Compound & Space group & Case & Theory & Remark & Result \\
\hline
C$_{10}$H$_8$CdN$_6$S$_2$ & No. 64 & H vacancy, Wyckoff position 16g (0.11, 0.2, 0.06) & HSE06 & - & transition level (1+/1-) above E$_v$ 1.71 eV; transition level (1+/1-) below E$_c$ 1.45 eV \\
(111) Sr$_8$Rh$_5$ surface & No. 221 & top layer half a layer of Rh, then 4 Sr & r²SCAN & - & surface relaxation Δz of the outer Rh atoms (relative to the slab center, outward positive) -0.97 Å \\
KPt$_2$S$_3$ & No. 166 & substitutional F impurity at the S site & r2SCAN with HSE06 band edges & - & zero-phonon line energy E$_{ZPL}$ for capture of an electron by the defect with charge +1 1.10 eV; reorganization energy for electron capture by the q = +1 defect 0.48 eV; avg. phonon energy (e⁻ capture at q = +1) 24 meV; lower limit on the Huang–Rhys factor for electron capture by a center of charge +1 20.3; classical electron capture barrier ΔE$_b$ (initial charge +1) 0.20 eV; emission maximum assuming radiative electron capture by a center of charge +1 0.62 eV \\
AgIn$_{0.65}$Ga$_{0.35}$Te$_2$ & No. 122 & disordered solid solution & r2SCAN+rVV10 & - & mean In–Te NN distance 2.80 Å; mean Ga–Te NN distance 2.64 Å \\
CsKZrS$_3$ & No. 15 & substitutional Nb impurity at the Zr site & r2SCAN+rVV10 with HSE06 band edges & - & zero-phonon energy for hole capture at a centre of charge 0 1.69 eV; relaxation energy E$_{rel}$ (hole capture, initial charge 0) 0.52 eV; mean phonon energy ħω for hole capture at q = 0 37 meV; lower limit of the Huang-Rhys parameter for hole capture at q = 0 14.1; classical NMP hole-capture barrier (initial charge state 0) 0.66 eV; emission peak energy for radiative hole capture in charge state 0 1.17 eV \\
(010) GaAl$_4$P$_5$ surface & No. 44 & top layer AlP, then AlP and GaP, from the bulk band edges & HSE06 & - & electron affinity (EA) 3.8 eV \\
(10$\bar{1}$0) Pr$_2$O$_2$Se surface & No. 164 & top layer half a layer of Se, then PrO, from the bulk band edges & r²SCAN & 4f levels left out & electron affinity (EA) 3.1 eV \\
TlTaOBr$_4$ & No. 5 & - & r2SCAN+rVV10 & - & exfoliation energy (E$_{exf}$) 15.2 meV/Å^2; per-atom exfoliation energy 65 meV/atom; IE (monolayer) 6.88 eV \\
Al4SnO7 & Pmn21 & F on O's site, site 4b at 0.15 0.2 0.66 & r2SCAN with HSE06 band edges & - & number of unpaired electrons per defect of charge +1 0.00; number of unpaired electrons per defect of charge 0 1; number of unpaired electrons per defect of charge -1 0.00 \\
Sc$_6$SiTe$_5$ & No. 12 & - & r²SCAN & - & net magnetic moment μ 0.1 μB per atom \\
AlAs & - & Hf migration by the interstitial mechanism, zinc-blende, charge +1, unpaired electrons: 3 & HSE06 & If the spin changes on the way, to 1 unpaired electrons, the barrier in r2SCAN could be as low as 1.39 eV & three-dimensional diffusion barrier 2.08 eV \\
(11$\bar{2}$0) WO$_3$ surface & No. 167 & top layer half a layer of W, then O, from the bulk band edges & r²SCAN & - & E$_{vac}$ − E$_{VBM}$ 8.5 eV \\
(10$\bar{1}$) C$_{20}$H$_{44}$Li$_2$N$_4$ surface & No. 2 & top layer H (out of C$_2$H$_3$), then H, H, CH, H, H, C$_2$H$_2$ (out of C$_2$H$_3$) and H, from the bulk band edges & HSE06 & - & E$_{vac}$ − E$_{VBM}$ 4.2 eV \\
(001) BiGe$_4$Te$_5$ surface & No. 71 & top layer half a layer of BiTe, then Ge & r2SCAN+rVV10 & - & surface relaxation Δz of the outer Bi atoms (relative to the slab center, outward positive) -0.22 Å; surface relaxation Δz of the outer Te atoms (relative to the slab center, outward positive) -0.18 Å \\
(100) PtSnO$_4$ surface & No. 109 & top layer O, then PtSnO$_2$, from the bulk band edges & r²SCAN & - & E$_{vac}$ − E$_{VBM}$ 7.0 eV \\
zinc-blende GaSb & No. 216 & Ga vacancy complexed with a substitutional Si impurity at the Sb site & HSE06 & Si_Sb–v_Ga can rearrange into a lower defect; shallow levels aren't counted & upper limit of the stable charge-state range -1 e; lowest charge at which the defect is stable -3 e \\